DFT results

PBEsol+D3(BJ) gives orthorhombic F [No. 64] (under 2 GPa pressure) a calculated direct band gap of 2.285 eV.

PBEsol gives rhombohedral K5AuP2 [No. 166] (remark: doubtful) a low-frequency dielectric constant of 14.7.

PET-OMAD-S (machine-learned potential) predicts that tetragonal Cs2K2Mg4SbAs3 [No. 107] ((001) in-plane biaxial strain of -0.75%) has a ΔE vs. the undeformed cell of 0.466 meV per atom and an average in-plane stress (tensile positive) of -0.348 GPa.

r2SCAN gives trigonal CdHgS2 [No. 156] a calculated bandgap of 0.52 eV.

r2SCAN gives tetragonal Ca3ZnN2O [No. 123] a hole effective mass mh* harmonically averaged over directions of 0.711 m0.

PET-OMAD-S (machine-learned potential) gives cubic Nb3Rh [No. 223] a bulk modulus of 183 GPa.

r2SCAN gives orthorhombic InGaAl2P4 [No. 38] a lattice parameter a of 3.943 Å, a b-axis length of 7.903 Å, a c-axis length of 11.14 Å, a theoretical density of 3.466 g/cm³, a ⟨dNN⟩ of 2.387 Å and a mean Al–neighbor distance (4 nearest neighbors) of 2.381 Å.

r2SCAN predicts that trigonal HgZn5Te6 [No. 156] has a hole effective mass mh* harmonically averaged over directions of 0.271 m0.